Calculated properties

SbSe2 [P-3m1], sheet, 1 layer by r2SCAN+D3(BJ) → D(E) averaged from about 0.2 eV below to about 0.2 eV above EF 0.652 states/eV per atom
tetragonal ScVFe2(110) slab [P4/mmm, #123], d_slab = 10.3 Å by vdW-DF3-opt2 → D(E) averaged from about 0.2 eV below to about 0.2 eV above EF 0.930 states/eV per atom
MgSc2Au2 [P4/mbm] by r2SCAN → D(E) averaged from about 0.2 eV below to about 0.2 eV above EF 0.757 states/eV per atom
trigonal ordered Ta0.5Nb0.5W2(11-20) slab [P-3m1, #164], d_slab = 6.8 Å by PBEsol → D(E) averaged from about 0.2 eV below to about 0.2 eV above EF 0.910 states/eV per atom
rhombohedral SrNiSi2(10-10) slab [R-3m, #166], d_slab = 6.7 Å by r2SCAN (remark: doubtful) → D(E) averaged from about 0.2 eV below to about 0.2 eV above EF 0.514 states/eV per atom
orthorhombic WRhPt(100) slab [Imm2, #44], d_slab = 5.5 Å by LDA → D(E) averaged from about 0.2 eV below to about 0.2 eV above EF 0.871 states/eV per atom
MnFe3Ni2 [P4mm] by r2SCAN (remark: doubtful: it relaxed to a cell whose proportions differ from the given one's by over 8%) → D(E) averaged from about 0.2 eV below to about 0.2 eV above EF 0.827 states/eV per atom, near-EF spin polarization -68.09 %, largest atomic spin magnetic moment 3.662 μ_B
Sc2Cr2CSi2 [C2/m] by r2SCAN+SOC → D(E) averaged from about 0.2 eV below to about 0.2 eV above EF 0.334 states/eV per atom